First-principles data

Substitutional Cl on the C site at the Si core of the basal 90° Shockley partial dislocation in SiC [#186] (4H polytype, Burgers vector 1/3⟨1-100⟩, line along ⟨11-20⟩, glide plane (0001), core structure: glide set, with the double-period reconstruction, one defect per 12.3 Å of line) was studied in HSE06 on r2SCAN geometries (remark: not checked against measurements), where its transition level above the bulk valence band (+3/+2, in the bulk) equals 1.85 eV, its transition level above the bulk valence band (+2/+1, in the bulk) equals 2.23 eV, its transition level above the bulk valence band (+1/0, in the bulk) equals 2.52 eV and its transition level above the bulk valence band (0/-1, in the bulk) equals 2.86 eV.